DFT results

According to PET-MAD-S 1.6 (machine-learned potential), Ti2Si (P4/nmm, tetragonal) has a shear modulus (Hill average) of 56.16 GPa, a Young's modulus (Hill average) of 146.3 GPa, an elastic constant C11 of 155.2 GPa, an elastic constant C12 of 115.3 GPa, an elastic constant C13 of 78.79 GPa and an elastic constant C33 of 269.7 GPa.